{"compound": "tetragonal Ce₂Cl₂MnN₂", "space_group": "I4/mmm", "system": "+3% [001] uniaxial strain, lateral dimensions fixed", "method": "DFT-PBEsol", "density of states within about 0.2 eV of the Fermi level [states/eV per atom]": 1.506, "spin polarisation near the Fermi level [%]": 62.14, "energy relative to the unstrained cell [meV/atom]": 1.561, "uniaxial stress, positive in tension [GPa]": 1.063}
{"compound": "hexagonal ordered Ba₀.₅Sr₀.₅Au₅", "space_group": "P6/mmm", "system": "uniaxial strain ε = +1.6% along [0001]", "method": "WC", "remark": "doubtful: it includes the strain energy of another functional's geometry", "energy relative to the unstrained cell [meV/atom]": 1.789}
{"compound": "tetragonal Te₈WZr", "space_group": "P422", "method": "DFT-PBEsol", "density of states within about 0.2 eV of the Fermi level [states/eV per atom]": 0.281}
{"compound": "cubic AgAlCu₂", "space_group": "F4̄3m", "system": "at p = 3 GPa", "method": "DFT-PBE", "density of states within about 0.2 eV of the Fermi level [states/eV per atom]": 0.268, "mean Fermi velocity [10⁵ m/s]": 12.41}